[DFT-r2SCAN] Sc2MgAu4In in No. 166: ε2 at 3 eV excluding the intraband (Drude) term = 11, ε2 at 5 eV excluding the intraband (Drude) term = 8.0
[DFT-r2SCAN] Pt6Cu5P in C2/m: volume per atom = 13.4 Å^3/atom
[DFT-r2SCAN] LaAgSn2 in No. 129: shortest Ag–Sn distance = 2.88 Å, dNN(Sn–Sn) = 3.23 Å, shortest La–Sn distance = 3.32 Å
[r²SCAN+rVV10] C6H2CaO4S in No. 57: C44 = 6.2 GPa, C55 = 20.0 GPa, C66 = 14.0 GPa
[DFT-r2SCAN] CaIrF6 in No. 148: average net Bader charge per Ca atom = 1.72 e, average net Bader charge per Ir atom = 2.21 e, average net Bader charge per F atom = -0.65 e
[r²SCAN+rVV10] Ba2SrPt4Sb3 in No. 115: shortest Pt–Sb distance = 2.62 Å, shortest Sr–Pt distance = 2.89 Å, shortest Ba–Pt distance = 3.50 Å
[DFT-r2SCAN] V12PtSn3 in No. 47, recoil-free γ-ray resonance absorption by tin-119: site-averaged isomer shift δIS (CaSnO3 or SnO2 reference) = 1.45 mm/s
[DFT-r2SCAN] anti-ThCr2Si2-type Ho2BiO2 (remark: 4f levels left out): theoretical Eg = 0.00 eV
[r²SCAN+rVV10] K4AgAuP2 in No. 12: CBM effective mass = 0.34 m0
[DFT-r2SCAN] Hf3PtCu2Zn3 in No. 189: bulk resistivity times mean free path along the axis where the product is largest = 36.5 ×10⁻¹⁶ Ω m²
[DFT-r2SCAN] HfPdAu in No. 12: avg. Im ε_inter for λ from 800 to 2500 nm = 9.3
[r²SCAN+rVV10 shifted to the HSE06 gap] EuSnI4 in No. 10: real part of the refractive index for E ∥ a at 589 nm = 2.17, index of refraction along c at a wavelength of 589 nm = 2.24, nb(589 nm) = 2.27
[r²SCAN+U+rVV10 shifted to the HSE06 gap] NaCrCl4 in No. 15: photon energy hν at the 1 per micron onset of direct absorption = 3.85 eV, theoretical onset–gap separation (E_onset − E_gap) = 0.17 eV, photon energy hν at the 10 per micron onset of direct absorption = 4.25 eV, direct optical absorption coefficient α at λ = 589 nm = 0.00 per μm, ideal solar cell efficiency for a 0.5 μm thick absorber with direct absorption only = 0.2 %
[DFT-r2SCAN] Rb2W3O9(TeO3) in No. 159: CBM effective mass = 3.80 m0
[DFT-r2SCAN] Ni2CoTe4 in No. 74: C11 = 143 GPa, C12 = 65.8 GPa, C13 = 54.3 GPa, C22 = 137 GPa, C23 = 62.3 GPa, C33 = 146 GPa
[DFT-r2SCAN] Y2Cu4P5 in No. 139: average Bader volume of Y = 14.3 Å³, average Bader volume of Cu = 11.7 Å³, average Bader volume of P = 20.1 Å³
[DFT-r2SCAN] LaMgCu2Zn in No. 119: spectral reflectance R(λ) at 450 nm = 52 %, spectral reflectance R(λ) at 550 nm = 66 %, spectral reflectance R(λ) at 633 nm = 61 %, spectral reflectance R(λ) at 650 nm = 61 %
[DFT-r2SCAN] Ti4C in R-3m: Re εr at 633 nm wavelength = 2.9, imaginary permittivity ε″ at 633 nm = 15
[r²SCAN+rVV10] Cs2Cu2TiSe4 in No. 132: C11 = 68.7 GPa, C12 = 16.1 GPa, C13 = 23.1 GPa, C33 = 50.1 GPa, C44 = 22.7 GPa, C66 = 21.1 GPa
[DFT-r2SCAN] Mg8Ag2Au in C2/m: EFG tensor eigenvalue Vzz for Ag = 2.80 ×10²¹ V/m², silver electric field gradient (EFG) asymmetry parameter = 0.53
[r²SCAN+rVV10] TlGdSiSe4 in No. 4: magnetic moment = 0.00 μ_B/atom
[DFT-r2SCAN] Pt9CuGa2 in No. 123: EFG tensor eigenvalue Vzz for Ga = -0.14 ×10²¹ V/m², gallium electric field gradient (EFG) asymmetry parameter = 0.00, size of the Ga NMR quadrupolar coupling CQ = 0.567 MHz, position of the highest-frequency peak in the gallium NQR spectrum = 0.283 MHz
[DFT-r2SCAN] Ni5Cu2Sb in I4/mmm: shortest Ni–Cu distance = 2.45 Å, dNN(Ni–Ni) = 2.57 Å, shortest Ni–Sb distance = 2.57 Å
[r²SCAN+rVV10] In4SnBi4 in No. 87: average Bader volume of In = 25.3 Å³, average Bader volume of Sn = 28.0 Å³, average Bader volume of Bi = 32.2 Å³